Computed values

Task: estimate the r²SCAN+rVV10 result for orthorhombic La3N2Cl3 (space group Cmmm, No. 65).
Answer: mean atomic volume 24.0 A^3/atom

Q: What does r2SCAN meta-GGA give for orthorhombic Tm5AsS4 (space group Immm, No. 71)?
A: The mean atomic volume is 20.5 A^3/atom.

Q: What does r²SCAN+rVV10 give for monoclinic Ag2HgSnSe2S2 (space group Pc, No. 7)?
A: The mean atomic volume is 25.9 A^3/atom.

Q: What does r2SCAN meta-GGA give for orthorhombic YGe3 (space group Cmcm, No. 63)?
A: The mean atomic volume is 20.7 A^3/atom.